First-principles data

layered hexagonal Zn0.67Mg0.33O, held flat, with Ga substituted on 12.5% of cation sites and 6.25% of cation sites left vacant for charge compensation, zero pressure, one Zn23Mg16Ga6O48 SQS by r2SCAN+rVV10 => effective coordination number of O 4.3, average bond length of O 2.007 Å
magnesium-doped tetragonal Hf0.5Zr0.5O2 (space group P42/nmc) with Mg on 6.25% of its cation sites and compensating vacancies on 3.12% of its O sites, polar-phase (001) in-plane lattice, ε_∥ = -2%, this phase in its lowest-energy epitaxial orientation, single quasirandom Hf15Zr15Mg2O62 supercell by r2SCAN+rVV10 (remark: the tetragonal cell is distorted, and is tetragonal only on average) => effective coordination number of O 3.4, average bond length of O 2.131 Å